First-principles data

Compound	Space group	Case	Theory	Result
beta-Sn	I41/amd	-1% uniaxial strain along [001]	GFN1-xTB (tight binding)	strain energy per atom 2.440 meV per atom; uniaxial stress (+ tensile, − compressive) -3.079 GPa
vanadium tetraphosphide	No. 15	under biaxial strain of -1.6% in the (100) plane	PET-OMat-S (machine-learned potential)	strain energy per atom 4.617 meV per atom; mean in-plane stress σ$_{∥}$ (positive = tensile) -3.101 GPa
Ag2Ga2SSe3	C2	+0.8% biaxial strain in the (001) plane	DFT (r2SCAN)	strain energy per atom 0.717 meV per atom; mean in-plane stress σ$_{∥}$ (positive = tensile) 0.608 GPa
RbTlIn$_{2}$Cl$_{4}$	No. 10	under biaxial strain of +3.6% in the (010) plane	DFT (PBEsol)	strain energy per atom 6.867 meV per atom; mean in-plane stress σ$_{∥}$ (positive = tensile) 0.918 GPa
2H-gallium monoarsenide	-	under biaxial strain of -1.5% in the (11$\bar{2}$0) plane	GFN1-xTB (tight binding)	strain energy per atom 3.713 meV per atom; mean in-plane stress σ$_{∥}$ (positive = tensile) -1.664 GPa
In$_{2}$BP$_{3}$	No. 119	under biaxial strain of -0.5% in the (001) plane	PET-MAD-S 1.6 (machine-learned potential)	strain energy per atom 0.413 meV per atom; mean in-plane stress σ$_{∥}$ (positive = tensile) -0.655 GPa
2H-molybdenum(IV) telluride	-	ε_[1$\bar{1}$00] = +0.75%, uniaxial	rev-vdW-DF2	strain energy per atom 0.468 meV per atom; uniaxial stress (+ tensile, − compressive) 0.830 GPa
ZrMnCoGe	No. 216	under biaxial strain of -3% in the (001) plane	DFT (PBEsol)	strain energy per atom 27.77 meV per atom; mean in-plane stress σ$_{∥}$ (positive = tensile) -11.09 GPa
HgMg$_{3}$Te$_{4}$	No. 38	+2% strain along [001], no Poisson relaxation	DFT (PBEsol)	strain energy per atom 1.907 meV per atom; uniaxial stress (+ tensile, − compressive) 0.904 GPa
NaAgF$_{6}$	No. 148	ε_[1$\bar{1}$00] = +1%, uniaxial	DFT (r2SCAN)	strain energy per atom 0.056 meV per atom; uniaxial stress (+ tensile, − compressive) 0.137 GPa
SnGeO$_{4}$	No. 119	under biaxial strain of +2% in the (001) plane	DFT (r2SCAN)	strain energy per atom 7.424 meV per atom; mean in-plane stress σ$_{∥}$ (positive = tensile) 5.110 GPa
hafnium tungstate	No. 164	under biaxial strain of -1.6% in the (0001) plane	rVV10	strain energy per atom 2.695 meV per atom; mean in-plane stress σ$_{∥}$ (positive = tensile) -1.669 GPa
Ge2SeTe	R3m	-1.5% uniaxial strain along [1-100]	DFT-LDA	strain energy per atom 1.176 meV per atom; uniaxial stress (+ tensile, − compressive) -0.972 GPa
Cd2Ge2AsP3	C2	-2% uniaxial strain along [100]	PET-OMat-S (machine-learned potential)	strain energy per atom 2.142 meV per atom; uniaxial stress (+ tensile, − compressive) -1.409 GPa
zirconium(IV) silicate	No. 141	under biaxial strain of +4.5% in the (110) plane	vdW-DF-C09	strain energy per atom 39.95 meV per atom; mean in-plane stress σ$_{∥}$ (positive = tensile) 12.62 GPa
magnesium metasilicate	No. 12	under biaxial strain of +0.8% in the (001) plane	PET-OMAD-S+D3(BJ) (machine-learned potential)	strain energy per atom 1.266 meV per atom; mean in-plane stress σ$_{∥}$ (positive = tensile) 2.524 GPa